We ran DFT (r2SCAN) on La2Ir3In5 [No. 36] and found that its plasma frequency is 2.66 eV, its rms Fermi velocity is 3.33 ×10⁵ m/s, its resistivity times mean free path is 25.0 ×10⁻¹⁶ Ω m², its lowest plasma frequency is 1.40 eV, its highest plasma frequency is 3.94 eV and its resistivity times mean free path along best axis is 12.3 ×10⁻¹⁶ Ω m².
When AgCd2AlS4 [No. 121] is calculated with DFT (r2SCAN), the elastic constant (C11) is 81.4 GPa, the elastic constant (C12) is 56.9 GPa, the elastic constant (C13) is 57.0 GPa, the elastic constant (C33) is 74.9 GPa, the elastic constant (C44) is 26.5 GPa and the elastic constant (C66) is 27.9 GPa.